Calculated properties

orthorhombic Ca₂Zn₃Ge [Fmmm, no. 69] / r²SCAN / 450 nm reflectance 47 % / 550 nm reflectance 60 % / 633 nm reflectance 62 % / 650 nm reflectance 61 %
monoclinic Sr₂Pd₆InSi [C2/m, no. 12] / r²SCAN / interband ε2 at 3 eV 10 / interband ε2 at 5 eV 3.9